Simulation summary

1. zinc-blende gallium antimonide: HSE on-site IFC of Sb (isotropic) 10.0 eV/Å²
2. zinc-blende aluminum arsenide [F4̄3m], antimony replacing aluminum, charge +2: r²SCAN on-site IFC of Sb (isotropic) 11.6 eV/Å²
3. zinc-blende GeSi, antimony replacing germanium, ordered model, charge +1: r²SCAN on-site IFC of Sb (isotropic) 12.3 eV/Å²
4. cubic boron arsenide, antimony replacing boron, charge +2: GGA-PBEsol (remark: from a small supercell, whose images affect the defect strongly) on-site IFC of Sb (isotropic) 18.8 eV/Å²
5. wurtzite BeO [P63mc], Sb on Be's site, charge +1: r²SCAN minimum principal value of the onsite force-constant tensor Φii of the antimony atom 23.8 eV/Å², intermediate principal on-site spring constant k_mid of antimony 25.0 eV/Å², largest eigenvalue of the on-site force-constant matrix of Sb 25.0 eV/Å²
6. zinc-blende silicon carbide, antimony replacing carbon, charge +1: HSE on-site IFC of Sb (isotropic) 28.9 eV/Å²
7. c-boron nitride, antimony replacing boron, neutral: GGA-PBEsol (remark: from a small supercell, whose images affect the defect strongly) minimum principal value of the onsite force-constant tensor Φii of the antimony atom 32.9 eV/Å², intermediate principal on-site spring constant k_mid of antimony 49.4 eV/Å², largest eigenvalue of the on-site force-constant matrix of Sb 49.4 eV/Å²
8. diamond cubic silicon [Fd3̄m], antimony at a substitutional site, charge +1: HSE on-site IFC of Sb (isotropic) 13.4 eV/Å²
9. zinc-blende boron phosphide, antimony replacing boron, charge +1, 1 unpaired electron: GGA-PBEsol (remark: from a small supercell, whose images affect the defect strongly) minimum principal value of the onsite force-constant tensor Φii of the antimony atom 20.7 eV/Å², intermediate principal on-site spring constant k_mid of antimony 20.7 eV/Å², largest eigenvalue of the on-site force-constant matrix of Sb 20.9 eV/Å²
10. wurtzite AlN [P63mc], Sb on Al's site, charge -2: HSE (remark: from a small supercell, whose images affect the defect strongly) minimum principal value of the onsite force-constant tensor Φii of the antimony atom 15.1 eV/Å², intermediate principal on-site spring constant k_mid of antimony 15.8 eV/Å², largest eigenvalue of the on-site force-constant matrix of Sb 16.3 eV/Å²
11. alpha-gallium oxide [R3̄c], antimony replacing gallium, charge +2: r²SCAN minimum principal value of the onsite force-constant tensor Φii of the antimony atom 37.1 eV/Å², intermediate principal on-site spring constant k_mid of antimony 41.5 eV/Å², largest eigenvalue of the on-site force-constant matrix of Sb 41.5 eV/Å²
12. zinc-blende aluminum phosphide, antimony replacing phosphorus, neutral: GGA-PBEsol on-site IFC of Sb (isotropic) 11.4 eV/Å²
13. wurtzite indium nitride [P6₃mc], antimony replacing indium, charge +2: GGA-PBEsol (remark: the host's gap nearly or wholly closes in this functional) minimum principal value of the onsite force-constant tensor Φii of the antimony atom 24.5 eV/Å², intermediate principal on-site spring constant k_mid of antimony 25.6 eV/Å², largest eigenvalue of the on-site force-constant matrix of Sb 25.6 eV/Å²
14. zinc-blende InAs [F-43m], Sb on As's site, neutral: HSE on-site IFC of Sb (isotropic) 9.7 eV/Å²
15. β-silicon nitride, antimony replacing silicon, charge +1: HSE (remark: its small supercell probably lowers the symmetry) minimum principal value of the onsite force-constant tensor Φii of the antimony atom 35.3 eV/Å², intermediate principal on-site spring constant k_mid of antimony 42.1 eV/Å², largest eigenvalue of the on-site force-constant matrix of Sb 46.9 eV/Å²